crystal  system  method  mean polar displacement of the anions from their fluorite sites [Å]
Pca2₁ ZrO2 with an uncompensated oxygen-vacancy concentration of 3.12% of the O sublattice  (001) thin film biaxially strained by +2%, Zr32O62 simulation cell  r2SCAN+rVV10  0.288
polar orthorhombic (Pca21) Hf0.5Zr0.5O2 with La on 6.25% of the cation sites, Ce on 3.12% of the cation sites and compensating vacancies on 1.56% of the O sites  stress-free, one quasi-random Zr15Hf14La2CeO63 cell  r2SCAN+rVV10  0.261